{"formula": "one F atom on free-standing monolayer h-BN with a 21.8° tilt boundary of pentagons and heptagons, with N-N bonds", "case": "the relaxed defect's two sides differ, and one is called the upper, at the transition state for passing through", "xc": "r2SCAN+rVV10", "remark": "bonds of the sheet break open", "highest harmonic wavenumber of the guest with the sheet frozen [1/cm]": 942, "frozen-sheet ν̃_harm of the 2nd highest guest mode [1/cm]": 415, "harmonic vibrational frequency of the guest, 3rd highest, sheet atoms fixed, negative = imaginary [1/cm]": -201}
{"formula": "P/1H-WSe2 (one P atom, pristine free-standing monolayer)", "case": "at its landing site", "xc": "r2SCAN+rVV10", "highest harmonic wavenumber of the guest with the sheet frozen [1/cm]": 336}
{"formula": "one O atom on free-standing graphene with a single C vacancy whose 3 rim atoms are replaced by N", "case": "at its landing site", "xc": "r2SCAN+rVV10", "highest harmonic wavenumber of the guest with the sheet frozen [1/cm]": 955, "frozen-sheet ν̃_harm of the 2nd highest guest mode [1/cm]": 378, "3rd highest harmonic vibrational frequency of the guest (sheet fixed) [1/cm]": 240}
{"formula": "isolated NO molecule on unsupported graphene with a V6 pore (one hexagon removed) terminated by 6 H atoms, one per edge atom", "case": "at the TS for diffusion through the layer", "xc": "r2SCAN+rVV10", "highest harmonic wavenumber of the guest with the sheet frozen [1/cm]": 1569, "frozen-sheet ν̃_harm of the 2nd highest guest mode [1/cm]": 279, "3rd highest harmonic vibrational frequency of the guest (sheet fixed) [1/cm]": 256, "harmonic wavenumber of guest mode 4 in descending order of frequency (sheet held fixed) [1/cm]": 227, "harmonic wavenumber of guest mode 5 in descending order of frequency (sheet held fixed) [1/cm]": 168, "magnitude of the imaginary frequency along the path for a fixed sheet [1/cm]": 105}